Relaxed structures from a DFT study of interstitial H in amorphous In2O3 (in cells of 150 atoms)

They can include metastable forms and reference structures, such as a clean host or a free molecule. Learned potentials proposed many of the starting structures, and made any amorphous part.

A periodic cell (HIn60O90, charge -1), relaxed in r2SCAN:
151
Lattice="12.5541 0 0 0 12.5541 0 0 0 12.5541" pbc="T T T"
In 1.539 0.363 0.081
O 7.809 10.377 0.359
O 2.43 8.126 0.523
In 9.71 9.278 0.558
In 3.273 10.178 0.828
In 0.48 9.131 0.977
O 3.219 12.332 1.099
O 8.396 2.84 1.248
O 2.287 2.951 1.188
O 11.371 2.257 1.284
O 5.317 2.445 1.309
O 12.111 7.322 1.27
O 5.963 7.397 1.347
In 8.231 6.341 1.421
In 11.337 0.009 1.623
In 1.9 6.226 1.556
In 5.175 0.262 1.726
In 6.687 9.31 1.729
O 11.29 10.162 1.743
O 9.239 12.434 1.744
O 3.944 5.427 1.805
O 10.072 5.367 1.903
O 0.267 4.918 2.081
O 5.021 10.605 2.11
O 0.798 0.663 2.154
O 8.619 8.293 2.169
In 0.619 2.884 2.46
In 10.027 3.334 2.511
O 1.833 10.116 2.538
In 3.761 3.224 2.614
In 6.918 2.948 2.692
O 7.06 5.15 2.783
In 5.34 6.556 3.143
O 6.74 0.746 3.171
In 11.631 6.298 3.176
In 2.258 12.215 3.284
O 3.914 0.972 3.386
O 1.808 7.08 3.419
O 7.253 10.182 3.59
In 8.416 12.005 3.627
O 11.077 12.183 3.656
In 11.384 10.079 3.873
O 11.629 2.819 3.969
O 5.295 3.247 4.069
O 2.153 3.623 4.072
O 10.837 8.025 4.137
O 4.466 8.477 4.064
O 8.534 3.238 4.204
In 2.251 8.988 4.294
In 5.248 10.373 4.342
In 8.602 8.591 4.384
O 7.006 7.226 4.477
In 8.074 5.396 4.716
O 10.135 5.439 4.814
O 3.185 10.983 4.848
In 5.398 1.147 4.903
O 4.477 5.83 4.886
O 9.533 10.418 4.914
In 11.811 0.916 5.03
In 2.21 5.697 5.033
O 1.364 0.704 5.054
O 0.079 5.839 5.141
O 0.428 9.833 5.116
O 8.678 0.484 5.405
O 5.897 11.813 5.637
In 11.468 4.066 5.775
In 2.088 2.602 6.023
In 5.166 4.126 6.036
In 4.889 7.565 6.022
O 2.613 7.702 5.961
In 8.482 2.374 6.207
In 11.119 7.033 6.153
O 9.16 7.733 6.293
O 3.822 1.514 6.404
O 6.366 2.326 6.379
O 10.729 2.135 6.472
O 7.044 5.043 6.476
O 6.144 9.095 6.63
O 11.546 12.025 6.628
In 2.605 12.114 6.623
O 3.124 4.472 6.672
In 9.439 11.65 6.678
O 0.557 3.596 6.936
In 12.485 10.22 7.128
O 11.082 5.303 7.581
O 12.34 8.095 7.573
In 6.104 11.115 7.606
O 1.347 1.053 7.73
In 7.869 8.321 7.73
O 1.913 10.336 7.674
In 2.15 8.151 7.898
O 8.25 10.416 7.869
O 4.27 7.021 7.976
O 4.112 11.998 8.095
In 11.65 1.146 8.193
In 5.051 1.616 8.186
O 8.653 3.094 8.232
O 6.715 0.446 8.362
O 5.199 3.882 8.366
O 9.73 0.128 8.556
In 7.125 4.647 8.555
In 0.431 4.739 8.703
In 3.569 5.163 8.805
O 6.892 6.871 8.911
O 1.721 6.39 9.017
O 11.517 10.249 9.032
In 10.233 4.426 9.328
O 5.581 10.047 9.322
In 8.211 1.25 9.518
O 11.702 2.947 9.478
O 9.32 8.373 9.462
In 2.02 1.522 9.62
O 2.146 3.759 9.597
In 11.439 8.034 9.56
H 12.126 0.286 9.72
In 5.115 7.994 9.695
O 2.996 8.829 9.723
In 9.486 10.665 9.667
In 3.438 10.897 9.766
O 4.08 1.496 10.077
O 8.484 5.099 10.087
O 11.575 6.008 10.184
O 1.84 12.102 10.436
O 6.974 2.711 10.577
O 7.973 11.782 10.598
O 4.067 6.493 10.816
In 8.107 7.087 10.763
In 12.488 10.934 10.86
In 2.048 7.424 11.044
O 0.248 8.61 11.053
O 9.347 1.594 11.343
O 6.543 8.362 11.275
In 6.383 10.533 11.26
O 1.094 2.107 11.473
O 10.474 10.333 11.505
In 11.422 2.157 11.619
In 5.304 2.147 11.68
O 4.343 4 11.705
O 10.481 4.104 11.748
O 4.353 10.481 11.656
In 2.286 3.837 11.81
In 8.376 3.651 11.864
O 1.299 5.662 12.102
O 11.942 0.12 12.169
O 7.208 5.451 12.336
O 9.553 7.249 12.317
O 6.196 0.265 12.409
In 11.407 5.891 12.414
In 8.303 0.101 12.521
In 5.117 5.803 12.528
O 1.261 10.729 12.527

A periodic cell (HIn60O90, charge -1), relaxed in HSE06:
151
Lattice="12.5541 0 0 0 12.5541 0 0 0 12.5541" pbc="T T T"
In 1.523 0.339 0.078
O 7.796 10.359 0.355
O 2.416 8.137 0.528
In 9.709 9.28 0.557
In 3.273 10.186 0.825
In 0.494 9.131 1.032
O 3.211 12.331 1.087
O 2.277 3.009 1.202
O 11.367 2.262 1.286
O 5.307 2.446 1.32
O 8.392 2.86 1.258
O 12.109 7.319 1.25
In 8.217 6.351 1.425
O 5.977 7.409 1.368
In 11.332 0.032 1.628
In 1.906 6.223 1.559
In 5.159 0.27 1.724
In 6.694 9.318 1.746
O 9.234 12.417 1.741
O 3.961 5.45 1.81
O 11.289 10.144 1.751
O 10.051 5.376 1.929
O 0.807 0.677 2.145
O 0.276 4.938 2.115
O 5.019 10.607 2.108
O 8.624 8.303 2.16
In 0.614 2.9 2.456
In 10.024 3.343 2.505
O 1.846 10.118 2.55
In 3.761 3.244 2.605
In 6.911 2.947 2.693
O 7.056 5.146 2.783
O 6.724 0.745 3.176
In 11.615 6.301 3.168
In 5.358 6.568 3.159
In 2.247 12.225 3.29
O 3.911 0.955 3.386
O 1.85 7.086 3.42
O 7.24 10.189 3.597
In 8.392 12.01 3.622
O 11.116 12.189 3.648
In 11.373 10.087 3.872
O 11.629 2.822 3.962
O 5.284 3.24 4.064
O 2.167 3.627 4.075
O 10.836 8.023 4.127
O 4.471 8.493 4.098
O 8.535 3.234 4.197
In 2.242 8.992 4.312
In 5.225 10.393 4.323
In 8.618 8.597 4.377
O 7.059 7.22 4.451
In 8.087 5.387 4.694
O 10.137 5.435 4.84
In 5.381 1.138 4.904
O 4.503 5.854 4.901
O 9.525 10.438 4.886
O 3.162 10.991 4.851
In 11.812 0.92 5.032
In 2.213 5.697 5.022
O 1.357 0.712 5.062
O 0.082 5.85 5.132
O 0.405 9.816 5.113
O 8.673 0.485 5.399
O 5.859 11.801 5.648
In 11.485 4.066 5.769
In 2.099 2.596 6.009
In 5.183 4.127 6.016
In 4.855 7.587 6.045
O 2.605 7.701 5.978
In 11.122 7.028 6.146
In 8.468 2.375 6.197
O 9.191 7.782 6.298
O 3.814 1.497 6.417
O 6.354 2.311 6.364
O 7.072 5 6.447
O 10.743 2.135 6.466
O 3.146 4.462 6.646
O 11.528 12.019 6.624
In 2.604 12.108 6.641
O 6.141 9.072 6.668
In 9.431 11.656 6.669
O 0.579 3.601 6.911
In 12.475 10.224 7.124
O 11.108 5.294 7.586
O 12.319 8.106 7.571
In 6.093 11.11 7.617
O 1.347 1.045 7.744
In 7.883 8.332 7.724
O 1.895 10.32 7.65
In 2.12 8.145 7.908
O 8.255 10.427 7.864
O 4.273 6.995 7.985
O 4.099 11.973 8.113
In 11.639 1.146 8.192
In 5.047 1.618 8.183
O 8.639 3.085 8.217
O 6.696 0.444 8.38
O 5.216 3.889 8.357
In 7.137 4.657 8.525
O 9.717 0.134 8.551
In 0.438 4.715 8.689
In 3.556 5.14 8.761
O 6.92 6.866 8.885
O 1.718 6.369 9.001
O 11.518 10.274 9.032
In 10.236 4.441 9.326
O 5.581 10.03 9.325
In 8.204 1.247 9.521
O 11.694 2.97 9.476
In 11.435 8.044 9.548
O 9.325 8.379 9.458
In 2.017 1.495 9.63
O 2.148 3.753 9.593
H 12.132 0.352 9.738
In 5.122 7.971 9.681
O 3.002 8.816 9.707
In 9.493 10.676 9.663
In 3.443 10.876 9.783
O 4.078 1.519 10.067
O 8.481 5.087 10.076
O 11.545 6.029 10.194
O 1.834 12.073 10.441
O 6.991 2.69 10.61
O 7.973 11.762 10.609
In 8.121 7.079 10.745
O 4.079 6.509 10.843
In 12.49 10.894 10.877
O 0.275 8.609 10.992
In 2.062 7.422 11.05
O 6.556 8.338 11.241
In 6.395 10.49 11.249
O 9.351 1.579 11.349
O 1.108 2.096 11.481
O 10.476 10.304 11.495
In 11.42 2.151 11.617
In 5.306 2.15 11.678
O 4.342 3.993 11.731
O 4.368 10.477 11.663
In 2.291 3.836 11.802
O 10.481 4.104 11.765
In 8.381 3.65 11.872
O 1.329 5.663 12.108
O 11.938 0.114 12.178
O 7.211 5.451 12.344
O 9.537 7.252 12.317
O 6.2 0.291 12.432
In 11.38 5.919 12.39
In 8.291 0.095 12.521
In 5.122 5.798 12.534
O 1.248 10.711 12.543

A periodic cell (HIn60O90, charge -1), relaxed in r2SCAN:
151
Lattice="12.5541 0 0 0 12.5541 0 0 0 12.5541" pbc="T T T"
In 1.578 0.367 0.046
O 1.297 10.745 0.064
O 7.804 10.395 0.393
O 2.488 8.126 0.549
In 9.697 9.261 0.581
In 3.31 10.177 0.819
In 0.527 9.112 1.029
O 2.319 2.961 1.12
O 3.247 12.339 1.079
O 11.361 2.197 1.239
O 8.381 2.879 1.189
O 5.332 2.49 1.25
O 12.12 7.339 1.333
O 5.989 7.364 1.345
In 8.227 6.323 1.397
In 1.94 6.219 1.55
In 11.355 12.495 1.569
In 5.185 0.276 1.68
In 6.675 9.295 1.724
O 11.308 10.148 1.726
O 3.985 5.419 1.808
O 9.246 12.465 1.756
O 10.082 5.351 1.909
O 0.256 4.925 2.002
O 0.815 0.664 2.091
O 5.021 10.613 2.1
O 8.61 8.269 2.196
In 0.617 2.881 2.338
In 10.018 3.293 2.458
O 1.877 10.104 2.547
In 3.785 3.235 2.56
In 6.924 2.943 2.671
O 7.072 5.143 2.777
O 6.716 0.741 3.15
In 11.66 6.27 3.206
In 5.362 6.528 3.172
In 2.262 12.2 3.244
O 3.886 1.012 3.34
O 1.768 7.087 3.407
O 7.183 10.128 3.601
In 8.369 11.958 3.614
O 11.165 12.15 3.604
O 11.671 2.847 3.875
O 2.167 3.692 3.943
In 11.409 10.046 3.861
O 5.287 3.247 4.066
O 4.47 8.426 4.064
O 8.533 3.188 4.152
O 10.885 7.984 4.176
In 2.26 8.998 4.317
In 5.21 10.356 4.327
In 8.588 8.546 4.379
O 6.979 7.176 4.522
In 8.1 5.365 4.723
O 9.499 10.403 4.697
O 10.156 5.431 4.825
O 3.179 10.995 4.835
In 11.835 0.952 4.916
In 5.33 1.122 4.875
O 1.397 0.702 5.006
In 2.236 5.756 4.99
O 4.476 5.772 4.955
O 0.455 9.806 5.098
O 0.107 5.766 5.207
O 8.599 0.311 5.471
O 5.82 11.805 5.631
In 11.401 4.018 5.729
In 2.114 2.61 5.761
In 4.933 7.55 6.049
O 2.664 7.707 5.97
In 8.408 2.256 6.149
In 5.191 4.107 6.069
In 11.177 7.068 6.191
O 10.57 2.14 6.273
O 9.141 7.591 6.263
O 3.748 1.552 6.42
O 6.294 2.252 6.364
O 7.113 4.918 6.466
O 11.648 12.156 6.537
In 9.598 11.482 6.626
In 2.542 12.09 6.639
O 2.75 4.536 6.713
O 6.188 9.072 6.663
O 0.402 3.084 6.814
H 10.601 9.788 6.846
In 12.429 10.21 7.118
O 11.404 5.225 7.635
O 1.888 10.294 7.633
In 6.155 11.123 7.583
O 12.44 8.025 7.652
In 7.949 8.322 7.734
O 1.213 0.776 7.912
In 2.168 8.14 7.91
O 8.246 10.439 7.891
In 11.656 1.27 7.952
O 4.341 6.977 8
O 8.632 2.941 8.147
In 0.934 4.7 8.076
O 4.095 12.018 8.075
In 5.053 1.575 8.17
O 5.2 3.909 8.277
O 6.723 0.427 8.416
O 9.925 0.084 8.593
In 7.256 4.522 8.558
O 6.979 6.812 8.901
In 3.759 5.198 9.111
O 1.832 6.352 9.051
O 11.67 10.317 9.142
O 5.578 10.093 9.309
O 9.393 8.384 9.428
In 8.311 1.226 9.457
O 11.626 2.661 9.516
O 2.201 3.714 9.51
In 10.639 4.528 9.501
In 2.055 1.501 9.608
In 5.213 8.03 9.647
In 11.517 8.099 9.618
O 3.04 8.835 9.717
In 9.57 10.664 9.657
In 3.467 10.908 9.764
O 8.704 5.053 9.997
O 4.108 1.49 10.074
O 11.548 6.193 10.409
O 6.992 2.795 10.47
O 1.838 12.086 10.475
O 8.052 11.772 10.604
In 8.199 7.041 10.709
O 4.166 6.566 10.835
In 0.011 10.83 10.957
In 2.105 7.445 11.06
O 0.338 8.626 11.142
O 6.652 8.384 11.208
In 6.439 10.537 11.23
O 9.313 1.604 11.346
O 1.101 2.096 11.445
O 4.339 4.056 11.55
O 10.5 10.228 11.514
In 11.409 2.095 11.607
In 5.359 2.196 11.621
In 2.263 3.83 11.747
O 4.401 10.489 11.653
In 8.438 3.655 11.778
O 10.586 4.083 11.756
O 11.946 0.072 12.077
O 1.418 5.685 12.104
O 7.243 5.441 12.257
O 6.216 0.313 12.372
O 9.515 7.235 12.367
In 8.308 0.113 12.527
In 5.164 5.793 12.531
In 11.394 5.907 12.525

A periodic cell (HIn60O90, charge -1), relaxed in HSE06:
151
Lattice="12.5541 0 0 0 12.5541 0 0 0 12.5541" pbc="T T T"
In 1.567 0.355 0.048
O 1.283 10.74 0.068
O 7.78 10.367 0.385
O 2.481 8.142 0.541
In 9.686 9.276 0.579
In 3.305 10.188 0.816
In 0.533 9.113 1.041
O 2.309 3.006 1.142
O 3.241 12.339 1.073
O 11.357 2.202 1.245
O 8.384 2.898 1.197
O 5.325 2.484 1.272
O 12.142 7.33 1.32
In 8.203 6.339 1.396
O 6.001 7.368 1.359
In 1.942 6.224 1.551
In 11.351 12.509 1.576
In 5.17 0.283 1.683
In 6.672 9.298 1.746
O 11.308 10.132 1.727
O 9.241 12.425 1.745
O 4.003 5.441 1.816
O 10.07 5.367 1.909
O 0.266 4.938 2.041
O 0.822 0.675 2.086
O 5.014 10.61 2.1
O 8.612 8.28 2.189
In 0.613 2.893 2.34
In 10.02 3.308 2.451
In 3.789 3.254 2.557
O 1.881 10.107 2.551
In 6.922 2.936 2.667
O 7.073 5.138 2.772
O 6.703 0.733 3.154
In 11.654 6.272 3.202
In 5.377 6.532 3.186
O 3.883 0.995 3.346
In 2.249 12.208 3.254
O 1.82 7.088 3.412
O 7.17 10.135 3.609
In 8.351 11.958 3.609
O 11.205 12.156 3.599
O 11.672 2.847 3.872
In 11.398 10.051 3.854
O 2.193 3.698 3.961
O 5.285 3.239 4.062
O 8.54 3.183 4.131
O 4.483 8.434 4.09
O 10.887 7.98 4.161
In 2.245 9.006 4.327
In 5.186 10.373 4.309
In 8.601 8.552 4.37
O 7.028 7.165 4.494
In 8.128 5.36 4.687
O 9.495 10.414 4.677
O 10.173 5.425 4.827
O 3.157 10.998 4.839
In 11.835 0.961 4.922
In 5.315 1.106 4.875
O 1.391 0.71 5.019
In 2.243 5.762 4.996
O 4.508 5.782 4.985
O 0.428 9.787 5.092
O 0.111 5.784 5.211
O 8.607 0.319 5.455
O 5.789 11.789 5.642
In 11.42 4.023 5.728
In 2.126 2.616 5.761
In 5.26 4.106 6.043
O 2.658 7.723 5.984
In 8.404 2.264 6.134
In 4.902 7.578 6.062
In 11.185 7.075 6.176
O 6.286 2.224 6.348
O 10.572 2.159 6.273
O 9.168 7.622 6.259
O 3.733 1.538 6.435
O 7.195 4.846 6.43
O 11.63 12.175 6.539
In 9.587 11.498 6.621
O 2.72 4.558 6.72
O 6.195 9.046 6.696
In 2.524 12.092 6.661
O 0.412 3.08 6.8
H 10.582 9.804 6.83
In 12.397 10.223 7.109
O 1.845 10.293 7.608
In 6.147 11.109 7.591
O 11.428 5.207 7.655
O 12.408 8.036 7.654
In 7.969 8.325 7.727
O 1.191 0.778 7.95
In 2.126 8.158 7.913
O 8.25 10.442 7.885
In 11.64 1.28 7.957
O 4.356 6.968 7.995
O 8.584 2.899 8.137
In 0.945 4.695 8.063
O 4.075 11.995 8.09
In 5.051 1.566 8.158
O 5.221 3.934 8.241
O 6.7 0.409 8.433
In 7.28 4.524 8.534
O 9.909 0.088 8.591
O 7.014 6.795 8.871
O 1.826 6.362 9.031
In 3.745 5.204 9.053
O 11.662 10.334 9.147
O 5.575 10.073 9.309
O 9.396 8.388 9.429
In 8.294 1.216 9.459
O 11.593 2.655 9.533
O 2.207 3.726 9.511
In 10.666 4.544 9.528
In 2.065 1.493 9.624
In 5.22 8.005 9.622
In 11.512 8.114 9.621
O 3.045 8.828 9.698
In 9.572 10.671 9.653
In 3.48 10.893 9.786
O 8.716 5.033 9.987
O 4.115 1.527 10.053
O 11.518 6.22 10.439
O 7.001 2.777 10.498
O 1.857 12.076 10.491
O 8.043 11.745 10.616
In 8.208 7.026 10.69
O 4.179 6.537 10.813
In 0.009 10.823 10.961
In 2.119 7.442 11.055
O 0.362 8.633 11.1
O 6.653 8.348 11.168
In 6.448 10.484 11.218
O 9.308 1.584 11.355
O 1.119 2.094 11.453
O 10.5 10.214 11.508
In 11.399 2.09 11.614
In 5.364 2.192 11.625
O 4.347 4.033 11.606
In 2.279 3.83 11.748
O 4.418 10.485 11.663
In 8.438 3.647 11.781
O 10.581 4.085 11.77
O 11.946 0.075 12.089
O 1.476 5.688 12.111
O 7.245 5.441 12.259
O 6.218 0.339 12.399
O 9.489 7.248 12.369
In 8.293 0.102 12.523
In 5.165 5.785 12.526
In 11.331 5.936 12.534
